First-principles data

Crystal & Case & Method & Remark & BE(C 1s) relative to E$_{vac}$ of the surface prior to adsorption (single-line experimental calibration) [eV] \\
\hline
am-SiO$_2$ with a surface concentration of 4.1 Si-CH$_3$ moieties per nm² & C atom (in a molecule with no bond to the surface; bonded to H and 2 C) of intact adsorbed hexafluoroacetylacetone (enol), coverage 0.69 × 10¹⁴ cm⁻² & PBEsol ΔSCF on r2SCAN+rVV10 geometries & its lab check passed, but had no case like this; one small patch, and a learned potential made the glass; at best metastable, as a reacted form is lower & 290.46 \\